formula & space group & system & theory & remark & result \\
\hline
IrMn & P4/mmm & -3% uniaxial strain along [110] & LAK & - & mean density of states in a window of roughly ±0.2 eV centred on E_F 0.728 states/eV per atom; ⟨v_F⟩ 5.300 10⁵ m/s; spin polarization P close to the Fermi level 16.36 % \\
LiNbO3-type SnZnO3 & R3c & - & DFT (PBE) & - & ΔE_f -1.39 eV per atom \\
cubic Ni21Lu2B6 & Fm-3m & - & DFT (PBE) & - & highest spin moment of any atom 0.000 μ_B \\
wurtzite AlAs & P63mc & -2.4% strain applied along the [11-20] axis & GFN1-xTB (tight binding) & - & ΔE vs. the undeformed cell 3.225 meV atom⁻¹; σ (uniaxial, tension positive) -2.047 GPa \\
AuAg2Bi2 & Cmce & +2.4% biaxial strain in the (100) plane, other dimensions held & r2SCAN meta-GGA & doubtful & mean density of states in a window of roughly ±0.2 eV centred on E_F 0.412 states/eV per atom \\
tetragonal ZrSr2Si2O8 & P4bm & - & DFT (PBE) & - & cell volume per atom 14.9 A^3/atom \\
hexagonal InCr5Tm & P63/mmc & - & DFT (PBE) & - & cell volume per atom 15.6 A^3/atom \\
tetragonal HfAl2BaO6 & P4/mmm & - & GW (G₀W₀@PBEsol) & - & computed smallest direct gap 4.179 eV \\